Computed values

Q: What does r²SCAN+rVV10 give for the band of the scissor of CH2 bonded to C and Zn (one mode per cell) at the reacting site after the step O-SiMe3* + ZnEt2 → O-ZnEt* + SiMe3Et (earlier: SiMe3(NMe2) binds at O-H and loses NMe2 as HNMe2) on α-cristobalite SiO2(101) with a single-silanol density of 4.9 nm⁻² (in-plane cell area of 1.6 nm²) (remark: such values missed their lab check in r2SCAN+rVV10; the product may have lower forms)?
A: The harmonic frequency ω is 1459 cm⁻¹.